gaseous Al(MeCp), 10 Pa in 100 Pa of N2 / unimolecular rate theory on PBE0-D3(BJ) (remark: the same calculation in ωB97M-V missed its lab check on main-group rates) / log10 of an upper bound on the total one-step unimolecular decomposition rate in s⁻¹ (100 °C) -35.5 / log10 of an upper bound on the total one-step unimolecular decomposition rate in s⁻¹ (200 °C) -24.3 / log10 of an upper bound on the total one-step unimolecular decomposition rate in s⁻¹ (300 °C) -17.0 / log10 of an upper bound on the total one-step unimolecular decomposition rate in s⁻¹ (400 °C) -11.9 / temperature at which an upper bound on the total one-step unimolecular decomposition rate reaches 0.01 s⁻¹ 745 °C
gaseous Sc(Me-amd)3, 10 Pa in 100 Pa of N2, Me-amd: N,N'-dimethylacetamidinate / unimolecular rate theory on PBE0-D3(BJ) (remark: the same calculation in ωB97M-V missed its lab check on main-group rates) / log10 of an upper bound on the total one-step unimolecular decomposition rate in s⁻¹ (100 °C) -19.4 / log10 of an upper bound on the total one-step unimolecular decomposition rate in s⁻¹ (200 °C) -11.4 / log10 of an upper bound on the total one-step unimolecular decomposition rate in s⁻¹ (300 °C) -6.2 / log10 of an upper bound on the total one-step unimolecular decomposition rate in s⁻¹ (400 °C) -2.5 / temperature at which an upper bound on the total one-step unimolecular decomposition rate reaches 0.01 s⁻¹ 420 °C
gaseous Ru(C6H6)(chd), 10 Pa in 100 Pa of N2, chd: 1,3-cyclohexadiene / unimolecular rate theory on r2SCAN-D4//PBE0-D3(BJ) (remark: the same calculation in ωB97M-V missed its lab check on main-group rates; faster routes may be missing) / log10 of an upper bound on the total one-step unimolecular decomposition rate in s⁻¹ (100 °C) -24.0 / log10 of an upper bound on the total one-step unimolecular decomposition rate in s⁻¹ (200 °C) -15.0 / log10 of an upper bound on the total one-step unimolecular decomposition rate in s⁻¹ (300 °C) -9.1 / log10 of an upper bound on the total one-step unimolecular decomposition rate in s⁻¹ (400 °C) -5.0 / temperature at which an upper bound on the total one-step unimolecular decomposition rate reaches 0.01 s⁻¹ 500 °C
gaseous IrI3, 10 Pa in 100 Pa of N2 / unimolecular rate theory on ωB97M-V//PBE0-D3(BJ) (remark: this method missed its lab check on main-group rates; a ground state's spin is unsure; spin-orbit coupling is treated only roughly) / log10 of an upper bound on the total one-step unimolecular decomposition rate in s⁻¹ (100 °C) -6.0 / log10 of an upper bound on the total one-step unimolecular decomposition rate in s⁻¹ (200 °C) -2.5 / log10 of an upper bound on the total one-step unimolecular decomposition rate in s⁻¹ (300 °C) -0.3 / log10 of an upper bound on the total one-step unimolecular decomposition rate in s⁻¹ (400 °C) 1.2 / temperature at which an upper bound on the total one-step unimolecular decomposition rate reaches 0.01 s⁻¹ 220 °C
gaseous SiI4, 10 Pa in 100 Pa of N2 / unimolecular rate theory on PBE0-D3(BJ) (remark: the same calculation in ωB97M-V missed its lab check on main-group rates) / log10 of an upper bound on the total one-step unimolecular decomposition rate in s⁻¹ (100 °C) -20.1 / log10 of an upper bound on the total one-step unimolecular decomposition rate in s⁻¹ (200 °C) -13.0 / log10 of an upper bound on the total one-step unimolecular decomposition rate in s⁻¹ (300 °C) -8.4 / log10 of an upper bound on the total one-step unimolecular decomposition rate in s⁻¹ (400 °C) -5.4 / temperature at which an upper bound on the total one-step unimolecular decomposition rate reaches 0.01 s⁻¹ 565 °C
gaseous PtO, 10 Pa in 100 Pa of N2 / unimolecular rate theory on PBE0-D3(BJ) (remark: the same calculation in ωB97M-V missed its lab check on main-group rates; spin-orbit coupling is treated only roughly; a ground state's spin is unsure) / log10 of an upper bound on the total one-step unimolecular decomposition rate in s⁻¹ (100 °C) -41.2 / log10 of an upper bound on the total one-step unimolecular decomposition rate in s⁻¹ (200 °C) -31.1 / log10 of an upper bound on the total one-step unimolecular decomposition rate in s⁻¹ (300 °C) -24.5 / log10 of an upper bound on the total one-step unimolecular decomposition rate in s⁻¹ (400 °C) -19.9
gaseous cyclo[C(CHCH2)CHCHCHCHCH], 10 Pa in 100 Pa of N2 / unimolecular rate theory on PBE0-D3(BJ) (remark: the same calculation in ωB97M-V missed its lab check on main-group rates; faster routes may be missing) / log10 of an upper bound on the total one-step unimolecular decomposition rate in s⁻¹ (100 °C) -40.6 / log10 of an upper bound on the total one-step unimolecular decomposition rate in s⁻¹ (200 °C) -28.5 / log10 of an upper bound on the total one-step unimolecular decomposition rate in s⁻¹ (300 °C) -20.5 / log10 of an upper bound on the total one-step unimolecular decomposition rate in s⁻¹ (400 °C) -14.9
gaseous Si(CH3)3(N(C(CH3)(NCH3))(CH3)), 10 Pa in 100 Pa of N2 / unimolecular rate theory on ωB97M(2)//PBE0-D3(BJ) (remark: the same calculation in ωB97M-V missed its lab check on main-group rates; faster routes may be missing) / log10 of an upper bound on the total one-step unimolecular decomposition rate in s⁻¹ (100 °C) -25.3 / log10 of an upper bound on the total one-step unimolecular decomposition rate in s⁻¹ (200 °C) -16.9 / log10 of an upper bound on the total one-step unimolecular decomposition rate in s⁻¹ (300 °C) -10.8 / log10 of an upper bound on the total one-step unimolecular decomposition rate in s⁻¹ (400 °C) -6.3 / temperature at which an upper bound on the total one-step unimolecular decomposition rate reaches 0.01 s⁻¹ 530 °C